{"formula": "amorphous HfO2 and amorphous SiO2 between TiN(001) electrodes with 1.7 more O per nm²", "case": "Si atom (bonded to 3 O at 1.64 to 1.65 Å and 1 N at 1.67 Å; bonded to the added N; 3.6 Å into the amorphous SiO2 from the electrode's outer plane) at N on O's site (2.1 Å into the amorphous SiO2 from the electrode's outer plane) in a stack", "xc": "PBEsol ΔSCF on r2SCAN geometries", "remark": "atoms' shifts narrowly missed their lab check; one small model of the interface; the stack has a lower, rebuilt form; the oxide's binding energies are probably too high", "Si 2p XPS peak position in binding energy (E_F = 0, calibrated to one measured peak) [eV]": 101.83}